DFT results

bare, unpassivated (-111) surface of the monoclinic polymorph of HfO<sub>2</sub>, F atom (bonded to C; one of 2 alike) of intact adsorbed CHF3, coverage 0.76 per nm²
functional: r2SCAN ΔSCF on r2SCAN+rVV10 geometries
remark: not checked against measurements
F 1s core-electron binding energy shift (ΔCEBE) relative to F bound to C in an isolated CHF<sub>3</sub> molecule: -0.37 eV
initial-state term of ΔE<sub>B</sub>(F 1s) relative to F attached to C in CHF<sub>3</sub> gas: 0.81 eV
final-state relaxation contribution to the F 1s chemical shift from fluorine bonded to carbon in the free CHF<sub>3</sub> molecule: -1.18 eV